Task: estimate the hybrid DFT (HSE06) result for interstitial H near the interface of Al2O3 on cation-terminated In0.5Ga0.5As(001) (0.4 Å into the amorphous Al2O3 from interface 1, the upper cation-terminated (001) face of In0.5Ga0.5As against Al2O3, bonded to 1 O at charge +1, bonded to 1 In at charge -1) (remark: one site in one model; one charge is only metastable; the H stays a proton, with its electrons on the stack's own atoms; a charge may be bound only by the small cell; this method missed its lab check).
Answer: +1/0 CTL relative to the In0.5Ga0.5As VBM 1.50 eV, CTL (+1/0) depth below the In0.5Ga0.5As CBM -0.98 eV, +1/0 CTL referenced to the VBM of amorphous Al2O3 3.84 eV and depth of the (+1/0) defect level below the conduction band edge of amorphous Al2O3 1.59 eV